Computed values

tetragonal Pd2Sn (I4/mmm), no spin by DFT (r2SCAN) → average volume per atom 17 Å3/atom
triclinic As3S6I (P-1) by r2SCAN+D4 → net magnetization 0.0 μB/atom
tetragonal TlReO4 (I41/amd) by hybrid DFT (HSE06) → theoretical E_gap 4.3 eV
rhombohedral NiReF6 (R-3) by r2SCAN+U → crystallographic density D_x 5.95 g/cm3
tetragonal YIrPtGa2 (P4/nmm), no spin by DFT-PBE → crystallographic density D_x 11.09 g/cm3, cohesive energy (E_coh) 5.27 eV/atom, electronic density of states at the Fermi level N(E_F) 0.52 per eV per atom
Li2MgPd2As2 (R-3m) by DFT (r2SCAN) → crystallographic density D_x 5.63 g/cm3, cohesive energy (E_coh) 3.28 eV/atom, electronic density of states at the Fermi level N(E_F) 0.49 per eV per atom
trigonal WMoF6 (P31c) by DFT (r2SCAN) → crystallographic density D_x 5.84 g/cm3, energy relative to competing phases 213 meV atom⁻¹, cohesive energy (E_coh) 4.71 eV/atom
orthorhombic Li3CaF5 (Cmcm) by DFT (r2SCAN) → shear modulus 42 GPa, elastic modulus (E) 104 GPa